We ran r²SCAN+rVV10 on the reaction O-H* + MoCl5 → O-MoCl4* + HCl at a full inhibitor layer of 3-hexyne (bound by hexyne + H* → C6H11*; 2.7 per nm²) on a-MoO3 with 4.1 OH/nm² (Mo native oxide model) (1.46 nm² of surface per supercell) (remark: not checked against measurements; one patch of a glass that a learned potential made; the separated products may be too high) and found that its energy of the separated products relative to the separated reactants is 0.27 eV.
We ran PBEsol on Ti-alloyed polar Pca2₁ Hf0.5Zr0.5O2 with Ti on 6.25% of cation sites (Hf15Zr15Ti2O64 SQS (one configuration), (111) film strained biaxially by +2%, collective polarization reversal with role reversal of polar and spacer layers) (remark: not checked against measurements; another path to the same state is lower) and found that its barrier height for polarization switching is 50.7 meV per formula unit.
When the reaction C4H12NSi* + H2 → C4H13NSi + H* at a full inhibitor layer of bis(dimethylamino)dimethylsilane (bound by SiMe2(NMe2)2 + H* → SiC4H12N* + C2H7N; 1.7 per nm²) on amorphous HfO2 with 6.7 OH/nm² (supercell area 1.19 nm², p_gas = 10 Pa) is calculated with transition-state theory on r²SCAN+rVV10 (remark: this method missed its lab check on layers' densities and losses; from a constrained structure, not a true saddle; one patch of a glass that a learned potential made; with estimated vibrations), the lg(r_net / s⁻¹) per site, competing pathways excluded, T = 150 °C is -29.7, the lg(r_net / s⁻¹) per site, competing pathways excluded, T = 250 °C is -23.7, the lg(r_net / s⁻¹) per site, competing pathways excluded, T = 350 °C is -19.6 and the lg(r_net / s⁻¹) per site, competing pathways excluded, T = 450 °C is -16.7.
When the reaction cyclo[CCCHCHCH]* → CCHCHCHC* on Sc/Si-terminated ScSi(010) (axes c < a < b) is calculated with r²SCAN+rVV10//rev-vdW-DF2 (remark: the same calculation in rev-vdW-DF2 missed its lab check), the activation energy (Ea) relative to the adsorbed reactant state is 1.09 eV.
When the gas-phase dissociation GeMe3Cl⁻ (in loosely held pieces) → GeMe2Cl + CH3⁻ is calculated with ωB97M-V//ωB97X-D3(BJ) (remark: not checked against measurements; the ion is at best metastable; a dipole-bound anion wouldn't show in this basis), the D(0 K) is 2.93 eV.
We ran r²SCAN+rVV10 on the reaction Ti-O + NH3 → Ti-NH2 + H-O of one molecule with one Ti-O bond in amorphous TiO2 network (one site picked for a low-lying product, d(Ti–O) = 1.79 Å, ∠Ti–O–Ti = 138°, attacked Ti bound to 5 O, leaving O to 2 Ti) (remark: this method missed its lab check on reaction energies; a learned potential made the glass; other bonds change too; the search is unsure in glasses with a metal; the attacked bond doesn't fully break) and found that its reaction energy relative to the gas-phase molecule and the pristine glass (negative = exothermic) is -0.34 eV.
When Si-alloyed polar Pca2₁ HfO2 with Si on 6.25% of cation sites (fully relaxed, one Hf30Si2O64 special quasirandom structure (SQS), single-domain, x_1 along the long axis and x_3 along P, with P referenced to fluorite) is calculated with r²SCAN+rVV10 (remark: not checked against measurements), the effective piezoelectric coefficient d33,f of a clamped film along c is -4.95 pm/V.
We ran HSE06 on the C-H pair (C_Al–H_i) in α-alumina (charge +1, spin 1/2, about C1 symmetry, nucleus: C with 3 O at 1.38 to 1.40 Å, part of the defect and with the most spin) (remark: this charge is never the stable one) and found that its ¹³C isotropic hyperfine parameter a_iso is 421 MHz, its anisotropic ¹³C HFC A_aniso (A∥ = A_iso + 2A_aniso) is 78.5 MHz, its ∫(ρ↑ − ρ↓) dV over the atom's Voronoi cell is 0.669 electrons, its s-projected spin magnetization within the atom's PAW sphere is 0.067 electrons and its p-orbital spin population in the atom's PAW sphere is 0.390 electrons.
We ran rev-vdW-DF2 on the bond-breaking step that turns adsorbed CH3CCHC(CH3)O into adsorbed CH3CCHCCH3 plus oxygen adatom on Al/Ir-terminated IrAl(110) (remark: this method missed its lab check) and found that its activation energy (Ea) relative to the adsorbed reactant state is 0.48 eV.
When Si-terminated fluorite NiSi2(111) roughened by 0.25 monolayer of its own atoms on random lattice sites (avg. of 2 samples in a 151 Å² surface cell, top layer to next (Ni) layer 0.78 Å as cut) is calculated with r²SCAN + Boltzmann transport (remark: this method missed its lab check on pure metals), the diffuse scattering fraction 1 - p (0 for specular scattering) is 0.692 and the excess resistivity × film thickness per surface, thick-film limit is 20.97 μΩ cm nm.
We ran scalar-relativistic CCSD(T) on a neutral Ca atom interacting with a neutral Re atom in vacuum (lowest-lying state found, measured from the free-atom dissociation limit) (remark: not checked against measurements; lacks spin-orbit coupling, which matters here) and found that its energy relative to the separated atoms at R = 1 Å is 142.9 eV, its energy relative to the separated atoms at R = 1.1 Å is 91.05 eV, its energy relative to the separated atoms at R = 1.2 Å is 58.96 eV, its energy relative to the separated atoms at R = 1.3 Å is 38.11 eV, its energy relative to the separated atoms at R = 1.4 Å is 24.41 eV and its energy relative to the separated atoms at R = 1.5 Å is 15.64 eV.
We ran ωB97X-D3(BJ) on the encounter complex of RhCl(CO)2 and CH3CH(CH3)OH in the gas-phase protolysis yielding Rh(CH3CH(CH3)O)(CO)2 and HCl (spin multiplicity 1) and found that its scissile Rh–Cl bond distance is 2.32 Å, its MBO(Rh–Cl) for the bond broken during the reaction is 0.70, its scissile H–O bond distance is 0.98 Å, its MBO(H–O) for the bond broken during the reaction is 0.90, its distance between the Rh and O atoms that become bonded in the reaction is 2.14 Å and its Mayer bond order of the new Rh–O bond made by the reaction is 0.32.
We ran r²SCAN on the H_i–H_i defect pair in hexagonal ruthenium (space group P6_3/mmc) (96-site cell, pair separation 2.71 Å, 2 common host neighbours, 6 Ru neighbours for each H) (remark: not checked against measurements) and found that its Eb (positive if bound) is -0.002 eV.
We ran r²SCAN on a Zn atom (bonded to 4 O; 3.58 Å from the defect) at interstitial H (charge +1; as a hydroxyl; nearest metals Zn at 2.3 Å, Zn at 2.4 Å, In at 2.6 Å, In at 2.6 Å and In at 2.8 Å) in amorphous 3:1:2 indium-gallium-zinc oxide (remark: not checked against measurements; a learned potential made the glass; without the cell's charged background, about 0.2 eV higher per unit of positive charge; with the core hole its sign may differ) and found that its initial-state chemical shift of the Zn 1s binding energy from its mean in the defect-free film is 0.09 eV and its change in the atom's initial-state Zn 1s binding energy on introducing the defect is -0.17 eV.
When orthorhombic Pbcn Hf0.5Zr0.5O2 (on a (001) polar-phase template at -3% epitaxial strain, in its own energetically favored orientation, one Hf16Zr16O64 quasirandom configuration) is calculated with HSE06 on r²SCAN+rVV10 geometries (remark: not checked against measurements), the film energy relative to the polar orthorhombic phase (Pca2_1) film is -52.7 meV per formula unit.
When an O atom (bonded to 2 In and 1 Ga at 1.80 to 2.12 Å) in amorphous indium gallium oxide with an atomic In:Ga ratio of 3:1 (no defects, quench #3) is calculated with r²SCAN (remark: such values missed their lab check; a learned potential made the glass), the nuclear quadrupole coupling constant C_Q of ¹⁷O is 5.23 MHz and the asymmetry parameter η of the electric field gradient tensor is 0.36.
When gaseous Hf(OEt)3⁻ (singlet, anion of: triethoxohafnium) is calculated with ωB97X-D3(BJ), the distance from central Hf to ligand O is 1.954 Å, the smallest angle between two Hf–O bonds at the same Hf atom is 117 deg and the ∠(O–Hf–O)_max is 122 deg.
We ran r²SCAN+rVV10 + spin-orbit coupling on Nb-for-Mo substitution in a freestanding 2H-phase MoSe2 monolayer (remark: such values missed their lab check) and found that its (0/-) defect level above the top of the valence band is 0.39 eV, its (0/-) defect level below the bottom of the conduction band is 1.07 eV and its ε(0/-1) − E_vac is -5.09 eV.
When a Zn atom (neighbours O at 1.98, 2.00 and 2.05 Å; H at 1.62 Å; nearest metal Zn at 3.00 Å; 1.62 Å from the defect) at an O vacancy holding one H (charge -1; as H on metal; the missing O was bonded to 1 Ga and 2 Zn; nearest metals Ga at 1.5 Å, Zn at 1.7 Å, Zn at 1.8 Å, Zn at 2.7 Å and Ga at 3.3 Å) in amorphous 1:3:6 indium-gallium-zinc oxide is calculated with r²SCAN ΔSCF (remark: not checked against measurements; a learned potential made the glass; metals trap two of the electrons, and in HSE06 such forms are almost never as stable as charge +1; without the cell's charged background, about 0.2 eV higher per unit of positive charge), the Zn 2p XPS binding energy shift vs. the mean over Zn atoms in the defect-free film is -0.04 eV.
When the splitting of a free MoBr2 molecule into neutral MoBr and Br fragments is calculated with r²SCAN-D4//ωB97X-D3(BJ) (remark: not checked against measurements), the bond dissociation energy at 0 K is 3.37 eV.
When a Ga atom (bonded to 4 O; 3.23 Å from the defect) at interstitial H (charge +1; as a hydroxyl; nearest metals In at 2.5 Å, Zn at 2.5 Å, In at 2.7 Å, In at 2.7 Å and Zn at 2.7 Å) in amorphous 1:1:2 indium-gallium-zinc oxide is calculated with HSE06 on r²SCAN geometries (remark: such values missed their lab check; a learned potential made the glass), the ⁷¹Ga C_Q is 10.0 MHz.
We ran HSE06 on the H-H pair (H_i–H_i) in zincblende SiGe (space group F-43m) (ordered alloy, lowest-energy configuration for each charge state) (remark: not checked against measurements) and found that its lowest principal elastic dipole moment at charge 0 (positive sign: defect expands the lattice) is 2.5 eV, its P2 (q = 0), elastic dipole tensor eigenvalue with P1 ≤ P2 ≤ P3 (positive for expansion) is 2.8 eV and its highest principal component of the elastic dipole tensor, P_max (charge state 0, positive for expansion of the host) is 2.8 eV.
When Cu3Au-type ZnPt3 (geometry optimized at the r²SCAN level) is calculated with HSE06, the ballistic conductance per unit area across the (001) plane is 0.997 ×10¹⁵ S/m², the ballistic conductance per unit area across the (110) plane is 0.990 ×10¹⁵ S/m² and the ballistic conductance per unit area across the (111) plane is 1.01 ×10¹⁵ S/m².
When the gas-phase reaction SiH2(NHtBu)2 → SiH(NHtBu)2 + H is calculated with r²SCAN-D4//PBE0-D3(BJ), the bond dissociation energy at 298 K (as an enthalpy) is 370.8 kJ mol⁻¹.